First-principles data

At the DFT-r2SCAN level, CaPd₂Au₄ (I4/mmm) shows a density of 13.32 g/cm3, an energy above the convex hull of competing phases of -13 meV atom⁻¹, a cohesive energy of 3.86 eV atom⁻¹ and a N(EF) of 0.33 per eV per atom.
At the r²SCAN+rVV10 level, the (001) surface plane of SrAl(HAsO₄)(AsO₄)·2H₂O (P2₁) shows a surface formation energy of 0.6 J/m2.